With HSE06, we obtain for NiRuCu3 (Imm2) (under +1.12% shear between [010] and [100]) a DOS within ~0.2 eV of E_F of 0.546 states/eV per atom, an E_strain of 0.465 meV per atom and a shear stress of 1.184 GPa. Calculations on MnTaMoIr (P-43m) with PBEsol yield a DOS within ~0.4 eV of E_F of 0.782 states/eV per atom, a spin polarization near the Fermi level of 53.00 %, a maximum spin magnetic moment on a single atom of 2.867 μ_B, a MAE (positive for easy axis) of 0.000 meV per atom, a volumetric magnetocrystalline anisotropy K_mc (positive for easy axis, negative for easy plane) of 0.000 MJ/m³ and an orbital magnetic moment of the most magnetic element of 0.065 μ_B. With r2SCAN, we obtain for Ag2Te2Se (C2/m) (-4.5% (001) biaxial strain) an a of 6.940 Å, a b of 3.967 Å, a lattice parameter c of 9.487 Å, a mass density of 7.226 g/cc, a nearest-neighbor distance averaged over all atoms of 2.733 Å and a smallest first-neighbour distance of tellurium of 2.697 Å. With vdW-DF-C09, we obtain for TiPtS4 (P2/m) (remark: doubtful: it includes the strain energy of another functional's geometry) a heat of formation of -1.02 eV/atom. Calculations on TiTa3Si2C6 (P3m1) with BLYP (remark: doubtful: it includes the strain energy of another functional's geometry) yield a heat of formation of -0.19 eV/atom. Calculations on NbPt2Se3Te3 (Cm) (at 4 GPa) with HSE12s+SOC yield a calculated band gap of 0.00 eV. With PBEsol, we obtain for CoNi7B4 (Cmm2) a longitudinal sound velocity v_l (polycrystalline) of 7.201 km s⁻¹, a transverse sound velocity v_t of the polycrystalline aggregate of 3.709 km s⁻¹ and a Θ_D (elastic) of 606.6 K. Calculations on Y3ZrRh4 (P4/mmm) (-1% (001) biaxial strain) with MS-B86bl (remark: doubtful: the k-mesh, or the interpolation on it, may be too coarse) yield a DOS within ~0.2 eV of E_F of 0.468 states/eV per atom. Calculations on As2Te5 (C2/m) (+2% biaxial strain in the (100) plane, other dimensions held) with r²SCAN+D3(BJ) yield a DOS within ~0.2 eV of E_F of 0.115 states/eV per atom. With r2SCAN, we obtain for RhAgIr6 (P4/mmm) a second-order elastic constant C33 of 471.3 GPa, a second-order elastic constant C44 of 171.8 GPa, a Poisson's ratio ν_H in the Hill approximation of 0.290, a longitudinal sound velocity v_l (polycrystalline) of 5.160 km s⁻¹, a transverse sound velocity v_t of the polycrystalline aggregate of 2.804 km s⁻¹ and a Θ_D (elastic) of 382.4 K. Calculations on Hf3ZrC3N (Amm2) with BEEF-vdW yield a DOS within ~0.2 eV of E_F of 0.177 states/eV per atom. Calculations on Cs2SeS2 (Cmc21) with LDA (remark: doubtful: it includes the strain energy of another functional's geometry) yield a heat of formation of -1.01 eV/atom.